Computed values

NbVBr6 (No. 162) by r2SCAN+D3(BJ) → crystal density 4.513 g cm⁻³, average distance from each atom to its closest neighbor 2.579 angstrom, lattice constant a 6.599 angstrom, c-axis length 6.081 angstrom, average distance from the Br site to its 2 nearest neighbors 2.588 angstrom
InSeCl7 (No. 1) by r2SCAN+D3(BJ) → crystal density 2.900 g cm⁻³, average distance from each atom to its closest neighbor 2.277 angstrom, lattice constant a 6.397 angstrom, lattice constant b 8.302 angstrom, c-axis length 9.874 angstrom, average distance from the In site to its 4 nearest neighbors 2.376 angstrom
AuCu2GaS4 (Ama2) by r2SCAN meta-GGA → crystal density 5.673 g cm⁻³, average distance from each atom to its closest neighbor 2.285 angstrom, lattice constant a 7.463 angstrom, lattice constant b 7.480 angstrom, c-axis length 10.95 angstrom
MnOs6Ga (No. 187) by r2SCAN meta-GGA → crystal density 19.27 g cm⁻³, average distance from each atom to its closest neighbor 2.625 angstrom, lattice constant a 5.436 angstrom, c-axis length 4.263 angstrom, average distance from the Os site to its 12 nearest neighbors 2.686 angstrom